| crystal | symmetry | case | functional | remark | result |
|---|---|---|---|---|---|
| CuTiGe | #186 | (11$\bar{2}$0) surface plane, 8.1 Å film | OFR2 | - | WF 4.45 eV |
| V$_4$CrMn | #123 | (110) surface plane, 4.1 Å film | r2SCAN+rVV10 | - | WF 4.71 eV |
| Lu4Te3S2O2 | C2 | - | HSE06 | doubtful: the k-mesh, or the interpolation on it, may be too coarse | E$_{onset}$ (α = 10 μm⁻¹) 1.768 eV; 589 nm reflectivity 36.84 %; refractive index at a wavelength of 589 nm 2.866; extinction coefficient κ (λ = 589 nm) 1.790 |
| ordered Mg$_{0.2}$Cd$_{0.2}$Hg$_{0.6}$Te | #44 | (010) surface plane, 6.9 Å film | AM05 | - | theoretical direct band gap 1.189 eV |
| Ba$_3$ScNb$_2$O$_9$ | #164 | cesium incorporated on the barium sublattice (site 2 of 2), 1 in 6 | HSEsol | - | electronic density of states near the Fermi level (within about 0.4 eV) 0.150 states/eV per atom |
| Zr$_4$RhGa | #97 | neutral missing rhodium atom, 24-atom cell | r2SCAN+D3(BJ) | - | electronic density of states near the Fermi level (within about 0.4 eV) 0.946 states/eV per atom |
| rhombohedral aluminium carbide | - | bromine incorporated on the carbon sublattice (5-fold site), 1 in 27 | r²SCAN | - | substitution energy E$_{sub}$ 6.00 eV |
| LiCaSb | #62 | (001) surface plane, 4.1 Å film | PBEsol | - | E$_{vac}$ − E$_{VBM}$ 3.34 eV |
| KCl$_2$ | #12 | (001) surface plane, 8.8 Å film | HSE06 | - | theoretical direct band gap 4.162 eV |
| SrSc$_2$In$_3$ | #123 | (101) surface plane, 6.9 Å film | r²SCAN | - | mean nearest-neighbour distance 3.059 Å; slab thickness d between the centres of the outermost atoms 5.221 Å; smallest interatomic separation 2.938 Å |
| Ca3HfZr2N6 | C2/m | (100) surface, 7.0 Å film | HSEsol | - | theoretical band gap 1.70 eV |
| SrCa$_4$Mg | #123 | (101) surface plane, 11.6 Å film | HSE12s | - | electronic density of states near the Fermi level (within about 0.2 eV) 1.011 states/eV per atom |
| Ge$_2$As$_2$Te$_5$ | #164 | niobium incorporated on the arsenic sublattice, 1 in 8 | HLE17 | - | theoretical ε(lowest unoccupied) − ε(highest occupied) 0.000 eV |
| YRh4CuGa2 | P4/mmm | - | HISS | - | electronic density of states near the Fermi level (within about 0.4 eV) 0.290 states/eV per atom |
| Ag$_2$Se (silver(I) selenide) | #62 | (010) surface plane, 9.6 Å film | HISS+SOC | doubtful: it includes the strain energy of another functional's geometry | specific surface energy 0.17 J m-2 |
| CrRh$_4$ | - | (110)-oriented slab, about 13 Å thick ({210} on the underlying cubic axes), with Cu for the outermost Rh | r²SCAN | - | WF 4.61 eV |